Within r2SCAN, a (301) slab of SrAg9Al2 [#141] is found to have a surface formation energy of 0.98 J/m².
Within r2SCAN+rVV10, CuInSiTe4 [#82] is found to have a volume per atom of 30.9 Å³ per atom.